Calculated properties

- elementary step SiH2Cl2* → SiH2Cl* + Cl* on NiSi(111) (Ni/Si termination) precovered with 6.9 Cl nm⁻², surface cell area 1.16 nm²: optB88-vdW//rev-vdW-DF2 (remark: the same calculation in rev-vdW-DF2 missed its lab check on clean surfaces' barriers; the layer rearranges into a higher form than its reference, and a lower one may exist) reverse reaction barrier with respect to separately adsorbed products 1.19 eV
- hexagonal La2O3, B on the La site, μi = μi(pure element) for every species: HSE06 hybrid DFT (remark: a hybrid suits this metal reservoir poorly; not checked against measurements) formation energy ΔEf with the Fermi level at the center of the bandgap 3.66 eV, ground-state defect charge for EF − EV = Eg/2 0.00 e, formation energy in the +3 charge state with the Fermi level at the valence band maximum 0.30 eV, formation energy in the +2 charge state with the Fermi level at the valence band maximum 1.11 eV, formation energy in the 0 charge state with the Fermi level at the valence band maximum 3.66 eV, formation energy in the -1 charge state with the Fermi level at the valence band maximum 8.38 eV
- BBr3 + SiH(CH3)3 → BHBr2 + SiBr(CH3)3 (gas-phase ligand exchange): PBE0-D3(BJ)//ωB97X-D3(BJ) (remark: not checked against measurements) ΔH‡(298 K) relative to separated reactants on the singlet surface 29.6 kJ mol⁻¹
- alpha-Al2O3 (R-3c), Si on Al's site, net spin 1 μB at charge -2 and 0 μB at charge -3: r2SCAN meta-GGA (remark: one charge would lose its carrier to a band) ΔQ (-2/-3) 5.12 amu^½ Å, maximum atomic displacement between charge states -2 and -3 0.73 Å
- GaN, Be-Ca pair (Be_i–Ca_Ga), lowest formation energy configuration for each q: r2SCAN meta-GGA (remark: not checked against measurements) charge-state +1 relaxation volume, Fermi level pinned to the valence band edge 17.1 Å³, relaxation volume for q = +1, EF at the CBM 22.8 Å³, ∂E^f/∂ε_biax, (001) plane, tensile ε > 0, q = +1, EF = VBM -350 meV/%, rate of change of the formation energy with uniaxial-stress tensile strain along [100], q = +1, Fermi energy at the valence band edge, lowest value over orientations -138 meV/%, upper limit over orientations of the formation energy vs. tensile strain slope, uniaxial stress along [100], charge +1, Fermi energy at the valence band edge -79 meV/%
- Cu incorporated on an interfacial Al lattice site in a commensurate RuAl(110)/Ti(0001) heterostructure, areal solute density 1/1.26 nm⁻², commensurate 10:18 surface cells, θ = 5.3°, ε(Ti) = -2.2%, -4.2%: GGA-PBEsol (remark: the same calculation in r2SCAN missed its lab check; an idealized interface, with no sites tried inside the Ti; a lower structure may exist; a lower, rearranged form isn't counted; the conductor would break within itself first) solute-induced change in the work of separation per solute atom in the Rice-Wang model, solute on the Ti side after fracture (negative = embrittling) 1.84 eV
- 4H-SiC (P63mc), Al on Si's site next to a vacancy of C, in its lowest form at each charge: DD-r2SCAN (remark: not checked against measurements) lowest eigenvalue of the elastic dipole tensor in charge state 0 (positive for lattice expansion) -3.4 eV, second-largest principal component of the elastic dipole tensor for charge state 0 (positive if the defect expands the lattice) -1.4 eV, largest principal value of the elastic dipole tensor in charge state 0 (positive for lattice expansion) 11.7 eV
- gaseous As(SiMe3)Cl2, name: dichloro(trimethylsilyl)arsine: G0W0@ωB97X-D3(BJ)//ωB97X-D3(BJ) EB of occupied level 1 (numbered from the HOMO, degenerate levels grouped) 9.0 eV, EB of occupied level 2 (numbered from the HOMO, degenerate levels grouped) 11.2 eV, EB of occupied level 3 (numbered from the HOMO, degenerate levels grouped) 11.5 eV, EB of occupied level 4 (numbered from the HOMO, degenerate levels grouped) 11.7 eV, EB of occupied level 5 (numbered from the HOMO, degenerate levels grouped) 12.4 eV, EB of occupied level 6 (numbered from the HOMO, degenerate levels grouped) 12.8 eV
- the reaction Rh(C2H4)2(acac)* → Rh(CH3C(O)CHC(CH2)O)(C2H4)2* + H* on Rh(211) precovered with 7.9 NH per nm², 1.78 nm² cell, acac: acetylacetonate: harmonic transition-state theory on RPBE//rev-vdW-DF2 (remark: may be too fast, as any rise to the separated fragments isn't counted) log10 of the unblocked reaction probability per gas-surface encounter at 300 °C (no blocking by the layer) -22.2
- GaAs(110), with one OH on each top Ga and one H on each top As, band of the torsion of OH bonded to Ga (the highest in wavenumber of 3 such; one mode per cell) at the reacting site after the step O-H* + MoO2Cl2 → O-MoO2Cl* + HCl, 1.4 nm² cell: r2SCAN+rVV10 (remark: not checked against measurements; the product may have lower forms) IR intensity per cell with the field normal to the surface 14 km/mol
- bare TiN (100) substrate, surface Ti atom (bonded to 5 N, and to Cl of the adsorbate; 0.1 Å above the adsorbate-free surface's top heavy atom; one of 2 alike) beside the adsorbed product of the step TiCl3* → TiCl2* + Cl* (earlier: TiCl4 dissociates at its bond to Cl), surface coverage 0.86 nm⁻²: r2SCAN on r2SCAN+rVV10 geometries (remark: the product may have lower forms) atoms-in-molecules (AIM) charge on Ti in the ground state 1.94 e, Bader atomic charge q(Ti) in the core-hole final state, hole charge counted 1.56 e
- Co (Fm-3m), free-standing 2.94 nm thick (100) film, 17-layer slab: GGA-PBEsol optimized spacing between layers 1 and 2, counted from the top surface 1.663 Å, optimized spacing between layers 2 and 3, counted from the top surface 1.757 Å, optimized spacing between layers 3 and 4, counted from the top surface 1.725 Å
- bare NiAl (110) substrate, surface Ni atom (bonded to 6 Al and 4 Ni, and to Nb of the adsorbate; 0.2 Å below the adsorbate-free surface's top heavy atom) beside intact adsorbed NbCl5, surface coverage 1.08 nm⁻²: RPBE ΔSCF on r2SCAN+rVV10 geometries (remark: its lab check passed, but had no case like this) Ni 2p3/2 BE (vs. EF, one-point calibration to experiment) 853.19 eV, ΔBE(Ni 2p3/2) vs. the substrate peak 0.32 eV
- hydroxylated monoclinic HfO2(-111), with 2.3 terminal OH and 2.3 bridging OH per nm², reaction O-H* + O-Mg(OH)* → (O)2Mg* + H2O (condensation; following O-H* + MgCp2 → O-Mg(C5H5)* + CpH and then O-Mg(C5H5)* + H2O → O-Mg(OH)* + CpH; the grafted Mg is bonded to two O and one OH of the surface), 1.31 nm² cell: transition-state theory on HSE06-D3(BJ)//r2SCAN+rVV10 (remark: not checked against measurements; the products lie above the transition state) log₁₀(k/s⁻¹) for barrier crossing at 100 °C -4.4, log₁₀(k/s⁻¹) for barrier crossing at 200 °C -0.6, log₁₀(k/s⁻¹) for barrier crossing at 300 °C 1.9, log₁₀(k/s⁻¹) for barrier crossing at 400 °C 3.6
- [Zn(C2H8N2)3]²⁺ dissolved in water, octahedral, singlet, ligand bound by 6 amine N; ligand, in any protonation state: ethylenediamine: B3LYP-D4/C-PCM with no outer waters N–H bond length of the H with the most positive partial charge 1.021 Å, E_ZPE 899.8 kJ mol⁻¹, number of atoms coordinated to Zn 6
- Ta(NMe2)5 adsorbed on hydroxylated wurtzite ZnO(10-10), with 3.0 terminal OH, 3.0 bridging OH and 3.0 H2O per nm², 0.75 intact molecules per nm²: rev-vdW-DF2//r2SCAN+rVV10 (remark: not checked against measurements; the gap nearly closes, so it's sensitive to the cell and method; at best metastable, as a reacted form is lower in r2SCAN+rVV10) adsorption energy (negative if bound) -0.68 eV